Simulation summary

- Sr2AgGa (space group P21/m): r2SCAN mean Bader charge (Sr) 1.28 e, mean Bader charge (Ag) -1.22 e, mean Bader charge (Ga) -1.35 e
- tetragonal La2Ir3PdSb4 (space group P-4m2): r2SCAN mean Bader charge (La) 1.62 e, mean Bader charge (Ir) -1.23 e, mean Bader charge (Pd) -0.56 e, mean Bader charge (Sb) 0.25 e
- monoclinic Ti7In5 (space group C2/m): r2SCAN mean Bader charge (Ti) 0.64 e, mean Bader charge (In) -0.90 e
- orthorhombic YRh5Sb2 (space group Immm): r2SCAN mean Bader charge (Y) 1.79 e, mean Bader charge (Rh) -0.51 e, mean Bader charge (Sb) 0.37 e
- trigonal Ti3Pd4Sn2 (space group P-3m1): r2SCAN mean Bader charge (Ti) 1.26 e, mean Bader charge (Pd) -0.96 e, mean Bader charge (Sn) 0.03 e
- Sc5Te (space group Cm): r2SCAN mean Bader charge (Te) -1.68 e
- tetragonal La2Pt3CuSi4 (space group P-4m2): r2SCAN mean Bader charge (La) 1.61 e, mean Bader charge (Pt) -1.77 e, mean Bader charge (Cu) -0.16 e, mean Bader charge (Si) 0.56 e
- monoclinic CoNiAs4 (space group P2/m): r2SCAN mean Bader charge (Co) 0.13 e, mean Bader charge (Ni) 0.09 e, mean Bader charge (As) -0.06 e